the gas-phase ion-pair formation e⁻ + Se(OH)2 → Se(OH)⁺ + OH⁻ + e⁻ / ωB97M-V//ωB97X-D3(BJ) (remark: not checked against measurements) / thermodynamic energy threshold E$_{thr}$ at 0 K 10.27 eV
the gas-phase dissociative ionization e⁻ + MoO2Br → MoOBr + O⁺ + 2 e⁻ / PBE0-D3(BJ)//ωB97X-D3(BJ) (remark: not checked against measurements) / thermodynamic energy threshold E$_{thr}$ at 0 K 19.85 eV
electron-impact ion-pair formation from gas-phase Zn(OAc)$_2$ yielding Zn(OAc)⁺ and OAc⁻ / B2GP-PLYP-D3(BJ)//ωB97X-D3(BJ) (remark: not checked against measurements) / thermodynamic energy threshold E$_{thr}$ at 0 K 9.21 eV
gas-phase dissociative ionization e⁻ + Fe(CO)4(CNMe) → Fe(CO)4⁺ + CNMe + 2 e⁻, CNMe: methyl isocyanide / B2GP-PLYP-D3(BJ)//ωB97X-D3(BJ) (remark: this method's mean absolute error is over its lab check's limit; the double hybrid and the other functionals disagree; a ground state's spin is unsure) / thermodynamic energy threshold E$_{thr}$ at 0 K 11.14 eV
Br⁻ + H channel of DEA to gaseous HBr / ωB97M-V//ωB97X-D3(BJ) (remark: not checked against measurements) / thermodynamic energy threshold E$_{thr}$ at 0 K 0.39 eV
neutral loss of CO on electron ionization of gaseous Ni(C$_2$H$_4$)(CO)$_3$ (products: Ni(C$_2$H$_4$)(CO)$_2$⁺ + CO + 2 e⁻) / r²SCAN-D4//ωB97X-D3(BJ) (remark: not checked against measurements; the double hybrid and the other functionals disagree) / thermodynamic energy threshold E$_{thr}$ at 0 K 9.31 eV
gas-phase electron-impact dissociative ionization IrFCl$_2$ + e⁻ → Cl⁺ + IrFCl + 2e⁻ / ωB97M-V//ωB97X-D3(BJ) (remark: not checked against measurements) / thermodynamic energy threshold E$_{thr}$ at 0 K 15.41 eV
loss of F⁻ from RhF$_6$ on gas-phase electron attachment to leave neutral RhF$_5$ / ωB97M-V//ωB97X-D3(BJ) (remark: not checked against measurements; far from the other functionals) / thermodynamic energy threshold E$_{thr}$ at 0 K -1.74 eV
RuF2⁻ formation from gaseous RuF2(CO) by electron-induced dipolar dissociation with loss of CO⁺ / CCSD(T)//ωB97X-D3(BJ) (remark: not checked against measurements) / thermodynamic energy threshold E$_{thr}$ at 0 K 12.92 eV
gas-phase dissociative electron attachment e⁻ + Mo(NtBu)2(NMe2) → Mo(NtBu)(NMe2) + NtBu⁻ / PBE0-D3(BJ)//ωB97X-D3(BJ) (remark: not checked against measurements) / thermodynamic energy threshold E$_{thr}$ at 0 K 4.43 eV
the gas-phase dissociative ionization e⁻ + Zr(GeH3)Cl3 → ZrCl3 + GeH3⁺ + 2 e⁻ / PBE0-D3(BJ)//ωB97X-D3(BJ) (remark: not checked against measurements) / thermodynamic energy threshold E$_{thr}$ at 0 K 10.33 eV
gas-phase dissociative electron attachment e⁻ + CH2NHMe → CH2=NH + CH3⁻, parent molecule: methylaminomethyl radical / ωB97M-V//ωB97X-D3(BJ) (remark: not checked against measurements) / thermodynamic energy threshold E$_{thr}$ at 0 K 0.83 eV
gas-phase dissociative electron attachment e⁻ + ZnMe(iPr) → Zn(iPr)⁻ + CH3 / r²SCAN-D4//ωB97X-D3(BJ) (remark: not checked against measurements) / thermodynamic energy threshold E$_{thr}$ at 0 K 2.07 eV
the gas-phase dissociative ionization e⁻ + n-C6H14 → CH3CH2CHCH2CH2CH3 + H⁺ + 2 e⁻, parent molecule: hexane / B2GP-PLYP-D3(BJ)//ωB97X-D3(BJ) (remark: this method's mean absolute error is over its lab check's limit) / thermodynamic energy threshold E$_{thr}$ at 0 K 17.67 eV
the gas-phase dissociative electron attachment e⁻ + NI3 → NI2⁻ (as loosely held pieces) + I / ωB97M-V//ωB97X-D3(BJ) (remark: not checked against measurements) / thermodynamic energy threshold E$_{thr}$ at 0 K -1.46 eV
gas-phase dissociative electron attachment e⁻ + Sb(OEt) → Sb⁻ + OEt / r²SCAN-D4//ωB97X-D3(BJ) (remark: not checked against measurements; a structure keeps a stray imaginary mode) / thermodynamic energy threshold E$_{thr}$ at 0 K 1.30 eV